When C12H30O24Sm2 [P-1, #2] is calculated with r2SCAN+rVV10 shifted to the HSE06 gap, the static index of refraction (electronic only) is 1.59, the electronic contribution to the dielectric constant is 2.54, the index of refraction at 589 nm is 1.61, the long-wavelength birefringence is 0.140, the 589 nm birefringence is 0.160 and the V-number is 38. We ran r2SCAN shifted to the HSE06 gap on AlCs2O12Pu3 [R-3m, #166] and found that its static index of refraction (electronic only) is 2.17, its electronic contribution to the dielectric constant is 4.73, its index of refraction at 589 nm is 2.35, its long-wavelength birefringence is 0.161, its 589 nm birefringence is 0.317 and its optical absorption edge at 1 μm⁻¹ (direct transitions only) is 2.62 eV. We ran r2SCAN shifted to the HSE06 gap on BaAg2Hg2O4 [P4/nbm] and found that its static index of refraction (electronic only) is 2.34, its electronic contribution to the dielectric constant is 5.46, its index of refraction at 589 nm is 2.51, its long-wavelength birefringence is 0.157, its 589 nm birefringence is 0.231 and its optical absorption edge at 1 μm⁻¹ (direct transitions only) is 2.68 eV. When AgGe2O7Zr [C2, #5] is calculated with r2SCAN shifted to the HSE06 gap, the static index of refraction (electronic only) is 2.06, the electronic contribution to the dielectric constant is 4.24, the index of refraction at 589 nm is 2.62, the long-wavelength birefringence is 0.251, the 589 nm birefringence is 0.627 and the optical absorption edge at 1 μm⁻¹ (direct transitions only) is 2.21 eV. We ran r2SCAN+U shifted to the HSE06 gap on BiCuCr2O8 [I-4m2] and found that its static index of refraction (electronic only) is 2.71, its electronic contribution to the dielectric constant is 7.33, its index of refraction at 589 nm is 2.66, its long-wavelength birefringence is 0.343, its 589 nm birefringence is 0.054 and its optical absorption edge at 1 μm⁻¹ (direct transitions only) is 1.40 eV. We ran r2SCAN shifted to the HSE06 gap on Li4Be3(AsO4)3Cl [P-43n] and found that its static index of refraction (electronic only) is 1.62, its electronic contribution to the dielectric constant is 2.62, its index of refraction at 589 nm is 1.63, its V-number is 61, its optical absorption edge at 1 μm⁻¹ (direct transitions only) is 6.63 eV and its calculated absorption onset energy minus bandgap is 0.02 eV. We ran r2SCAN shifted to the HSE06 gap on Cd2CuO6Te [C2/m, #12] and found that its static index of refraction (electronic only) is 2.10, its electronic contribution to the dielectric constant is 4.43, its index of refraction at 589 nm is 2.20, its long-wavelength birefringence is 0.141, its 589 nm birefringence is 0.223 and its optical absorption edge at 1 μm⁻¹ (direct transitions only) is 2.90 eV. When AgTaO2F2 [P21/m] is calculated with r2SCAN shifted to the HSE06 gap, the static index of refraction (electronic only) is 1.84, the electronic contribution to the dielectric constant is 3.38, the index of refraction at 589 nm is 1.87, the long-wavelength birefringence is 0.192, the 589 nm birefringence is 0.209 and the V-number is 37.